Simulation summary

We ran r2SCAN on r2SCAN+rVV10 geometries on a Cl atom (bonded to Zr) of intact adsorbed ZrCl4 on amorphous HfO2 surface with F at an areal density of 6.7 atoms/nm² (θ = 0.84 nm⁻²) (remark: one small patch, and a learned potential made the glass; the surface is metastable, as it has a lower form; a bond of the surface opens) and found that its ground-state Bader charge of Cl is -0.56 e, its Bader charge of Cl with the core hole (hole charge included) is 0.12 e and its screening electrons gained by the adsorbate with the core hole (Bader count, which overstates charge transfer) is 0.18.
We ran r2SCAN on r2SCAN+rVV10 geometries on a Cl atom (bonded to 3 Ta of the surface) of reacted TaCl5 (split into Cl3Ta (on Ta) and 2 × Cl (on Ta)) on bare Ta(110) (coverage 0.81 per nm²) (remark: other products may be lower) and found that its ground-state Bader charge of Cl is -0.71 e, its Bader charge of Cl with the core hole (hole charge included) is -0.16 e and its screening electrons gained by the adsorbate with the core hole (Bader count, which overstates charge transfer) is 0.51.